At the r2SCAN+rVV10 level, an In atom (bonded to 3 C, and to O of the surface) of intact adsorbed InMe3 on hydroxyl-covered MgO(111) bearing 13.1 bridge-bonded OH per nm² (adsorption density 1.09 nm⁻²) shows an indium–carbon bond length of 2.20 Å, an adsorbate–surface In–O bond length of 2.28 Å and a height h above the top non-H atom of the adsorbate-free slab of 2.5 Å.